DFT results

NaBC (space group P6_3/mmc, No. 194), under biaxial strain of +3% in the (0001) plane by DFT (LDA) -> mean atomic volume 9.6 Å³/atom
Fe2BaC2 (space group I4/mmm, No. 139), under biaxial strain of +3% in the (001) plane by DFT-PBEsol -> mean atomic volume 14.0 Å³/atom
Nb2SrCaBa2O9 (space group P-3m1, No. 164) by r2SCAN+D3(BJ) -> mean atomic volume 15.1 Å³/atom
GaMg2AsN4 (space group Pmn2_1, No. 31) by PET-MAD-S 1.6 (machine-learned potential) -> mean atomic volume 11.8 Å³/atom